First-principles data

NiCu3Sr2As4 (C222, no. 21) | DFT-PBE | average distance from Cu to its 4 nearest neighbors 2.479 Å
Ag2CuTeS3Cl (Cm, no. 8) | DFT-PBE | average distance from Cu to its 4 nearest neighbors 2.335 Å | average distance from Ag to its 4 nearest neighbors 2.597 Å
Zn2CuMgO4 (Pm, no. 6) | DFT (LDA) | average distance from Cu to its 4 nearest neighbors 1.948 Å